DFT results

ZrSiO4 in I41/amd, point defect Mn_i
functional: DD-RSH-CAM
remark: a lower state may be missing; less sure for a partly filled d or f shell; this method missed its lab check
(3+/4+) transition level above the valence band: 1.04 eV
(3+/4+) transition level below the conduction band: 6.96 eV
(2+/3+) triple donor level above the valence band: 2.43 eV
(2+/3+) triple donor level below the conduction band: 5.56 eV
(+/2+) double donor level above the valence band: 5.70 eV
(+/2+) double donor level below the conduction band: 2.29 eV